DFT results

La8As3NS3 [R-3m] was studied in r2SCAN+rVV10, where its spontaneous magnetization equals 0.035 T and its Fermi-level spin polarization equals -14 %.
Na4La3AcSe8 [R-3m] was studied in r2SCAN+rVV10, where its shortest La–Se distance equals 3.02 angstrom, its shortest Na–Se distance equals 3.04 angstrom and its shortest Ac–Se distance equals 3.08 angstrom.
Within r2SCAN+U, C-type FeP3O9 is found to have an average Fe Bader charge of 2.12 e, an average P Bader charge of 3.90 e and an average O Bader charge of -1.54 e.
Na4ZnP6O18·6H2O [P-1] was studied in r2SCAN, where its m*_DOS (electrons) equals 0.53 m_e, its Nc at 300 K equals 9.7e+18 cm⁻³, its gap to the next-higher conduction band equals 2.02 eV, its hole effective mass equals 33 m_e, its mh* (DOS) equals 13 m_e and its effective density of states in the valence band at 300 K equals 1.2e+21 cm⁻³.
Sr2CoZrO6 (strontium cobalt zirconium oxide) [Fm-3m] was studied in r2SCAN+U, where its magnitude of the Co quadrupole coupling constant equals 146 MHz, its max. NQR freq. (Co) equals 31.2 MHz, its electric field gradient Vzz at Zr equals -0.061 ×10²¹ V/m², its EFG asymmetry parameter η at the Zr site equals 0.17, its magnitude of the Zr quadrupole coupling constant equals 0.259 MHz and its max. NQR freq. (Zr) equals 0.077 MHz.
Ba4Ta3VO12 (barium tantalum vanadium oxide) [Im-3m] was studied in r2SCAN+U, where its absorption cross section per unit volume of a small sphere in water from 400 to 700 nm equals 14 μm²/μm³ and its absorption cross section per unit volume of a small sphere in water from 700 to 1350 nm equals 3.0 μm²/μm³.
Within r2SCAN + spin-orbit coupling, Fe3Rh12Ir intermetallic [P4/mmm] is found to have a magneto-crystalline anisotropy energy density K_MCA of -1.31 MJ/m³, a magnetocrystalline energy of -0.59 meV per magnetic atom and a magnetic polarization J (spin only) of 0.22 T.
Sn-119 Mossbauer data on Ba2Pd6AlSn intermetallic [C2/m] was studied in r2SCAN, where its δ(Sn) relative to CaSnO3 or SnO2 equals 1.73 mm/s, its Sn quadrupole splitting equals 1.60 mm/s, its electric field gradient Vzz at Sn equals -19.1 ×10²¹ V/m² and its EFG asymmetry parameter η at the Sn site equals 0.23.